DFT results

[transition-state theory on optB88-vdW//r²SCAN+rVV10] clean (110) facet of W, reaction SiH3(NSi2H6) → Si3NH7* + H* + H* (in which further bonds part too), 1.13 nm² cell, gas at 10 Pa (remark: r2SCAN+rVV10 missed its lab check on sticking probabilities; assumes that the H is carried off; no saddle was found; other bonds change too; the path is probably at a poor site; with estimated vibrations): log10(net TOF / s⁻¹) at 150 °C, without competing reactions = 1.6, log10(net TOF / s⁻¹) at 250 °C, without competing reactions = 3.7, log10(net TOF / s⁻¹) at 350 °C, without competing reactions = 4.3, log10(net TOF / s⁻¹) at 450 °C, without competing reactions = 4.3
[transition-state theory on rev-vdW-DF2//r²SCAN+rVV10] amorphous SiO2 with 4.1 OH per nm², reaction [CH3O3S]* + MoO2Cl2 → Cl* + [CH3O3S]MoO2Cl at a full inhibitor layer of methanesulfonic acid (bound by MeSO3H + OH* → CH3SO3* + H2O; 3.4 per nm²), 1.45 nm² cell, gas at 10 Pa (remark: not checked against measurements; an unconfirmed saddle; one patch of a glass that a learned potential made; the slab has a lower form; with estimated vibrations): log10(net TOF / s⁻¹) at 250 °C, without competing reactions = -11.8, log10(net TOF / s⁻¹) at 400 °C, without competing reactions = -9.2, log10(net TOF / s⁻¹) at 550 °C, without competing reactions = -7.5
[transition-state theory on HSE06-D3(BJ)//r²SCAN+rVV10] amorphous Al2O3 with 7.2 OH per 100 Å² of surface, reaction InMe3 → InC2H6* + CH3* (InMe3 = trimethylindium), 1.11 nm² cell, gas at 10 Pa (remark: r2SCAN+rVV10 missed its lab check on sticking probabilities; includes a surface proton's move; one patch of a glass that a learned potential made; the product can fall back, so it assumes a further step that takes 1 s; the slab has a lower form): log10(net TOF / s⁻¹) at 150 °C, without competing reactions = -1.1, log10(net TOF / s⁻¹) at 250 °C, without competing reactions = -3.0, log10(net TOF / s⁻¹) at 350 °C, without competing reactions = -5.0, log10(net TOF / s⁻¹) at 450 °C, without competing reactions = -6.4
[transition-state theory on HSE06-D3(BJ)//r²SCAN+rVV10] amorphous HfO2 with 6.7 OH per 100 Å² of surface, reaction C2H5S* + H* → EtSH at a full inhibitor layer of ethanethiol (bound by EtSH + OH* → C2H5S* + H2O; 3.3 per nm²), 1.19 nm² cell (remark: r2SCAN+rVV10 missed its lab check on layers' densities and losses; one patch of a glass that a learned potential made; the reference surface relaxed to a lower form): log10(net TOF / s⁻¹) at 150 °C, without competing reactions = -10.3, log10(net TOF / s⁻¹) at 250 °C, without competing reactions = -4.9, log10(net TOF / s⁻¹) at 350 °C, without competing reactions = -1.3, log10(net TOF / s⁻¹) at 450 °C, without competing reactions = 1.3